{"compound": "double perovskite Ba2MnWO6", "system": "Mn–W antisite pair, charge: 0", "method": "r²SCAN+U", "energy to exchange two nearby atoms [eV]": 3.29}
{"compound": "Tl3Fe2Cl9", "space_group": "P-3m1", "method": "r²SCAN+U+rVV10", "calculated band gap [eV]": 2.15}
{"compound": "Ca3AlN3", "space_group": "P2_1/c", "system": "(001) surface plane, top layer Ca, then N", "method": "DFT (r2SCAN)", "outer atoms move out from slab middle (Ca) [Å]": 0.09}
{"compound": "brannerite-type ZnV2O6", "space_group": "C2/m", "system": "neutral Zn vacancy, Zn-rich", "method": "DFT (r2SCAN)", "formation energy [eV]": 6.55}
{"compound": "tetragonal double perovskite Sr2GaSbO6", "system": "(101) surface plane, top layer half a plane of Ga, then O, from the bulk band edges", "method": "DFT (r2SCAN)", "ionization potential [eV]": 5.14}
{"compound": "Ba2NH", "space_group": "R-3m", "system": "Na dopant on a Ba site (Na_Ba)", "method": "r²SCAN with HSE06 band edges", "remark": "further charges may be stable", "unpaired electrons (charge +2)": 1, "unpaired electrons (charge -1)": 0.00}
{"compound": "FeBr2", "space_group": "C2/m", "method": "r²SCAN+U+rVV10", "exfoliation energy [meV/Å²]": 13.5, "exfoliation energy [meV/atom]": 55, "layer ionisation energy [eV]": 6.96, "layer electron affinity [eV]": 4.36}
{"compound": "Y(CN2)F", "space_group": "P2_1/m", "system": "interstitial H (H_i), in the growth environment that most promotes this defect", "method": "r²SCAN with HSE06 band edges", "formation energy with Fermi level at valence band top (charge +1) [eV]": -0.54, "formation energy with Fermi level at valence band top (charge 0) [eV]": 2.63, "formation energy with Fermi level at valence band top (charge -1) [eV]": 4.95}